Simulation summary

r2SCAN+rVV10 gives a surface Ni atom (bonded to 6 Al and 4 Ni, and to Al of the adsorbate; 0.2 Å below the adsorbate-free surface's top heavy atom; one of 2 alike) beside intact adsorbed AlMe3 on pristine NiAl (110) facet (at a coverage of 1.08/nm²) a shortest bond length Ni-Al of 2.38 Å, a longest bond length Ni-Al of 2.53 Å, a shortest bond length Ni-Ni of 2.71 Å, a longest bond length Ni-Ni of 2.93 Å and a bond length Ni-Al (to the adsorbate) of 2.82 Å.